formula, space group, case, method, "near-Fermi-level density of states (DOS, window half-width ≈ 0.2 eV) [states/eV per atom]"
V2Te, "P4/nmm, #129", in the unit cell of Ta2Te, r²SCAN+D3(BJ), 0.785